Calculated properties

Q: What does DFT-r2SCAN give for a Zn atom (neighbours O at 1.90, 2.01 and 2.17 Å; H at 1.63 Å; nearest metal Zn at 2.62 Å; 1.63 Å from the defect) at an O vacancy holding two H (charge 0; as two H on metals; the missing O was bonded to 1 Ga and 3 Zn; nearest metals Ga at 1.6 Å, Zn at 2.1 Å, Zn at 2.2 Å, Zn at 3.0 Å and Zn at 3.5 Å) in a-GaZnO (Ga:Zn = 1:5) (remark: such values missed their lab check; a learned potential made the glass; includes a lasting rearrangement of the glass)?
A: The ⁶⁷Zn NMR quadrupolar coupling parameter C_Q is 38.9 MHz and the η (EFG) is 0.72.

Q: What does DFT-r2SCAN give for a Zn atom (neighbours O at 1.93, 1.94 and 2.02 Å; H at 1.69 Å; nearest metal Zn at 2.70 Å; 1.69 Å from the defect) at an O vacancy holding one H (charge +1; as H on metal; the missing O was bonded to 1 In and 3 Zn; nearest metals Zn at 2.0 Å, Zn at 2.2 Å, In at 2.6 Å, Zn at 2.7 Å and Zn at 3.2 Å) in a-InZnO (In:Zn = 1:5) (remark: such values missed their lab check; a learned potential made the glass)?
A: The ⁶⁷Zn NMR quadrupolar coupling parameter C_Q is 12.4 MHz and the η (EFG) is 0.53.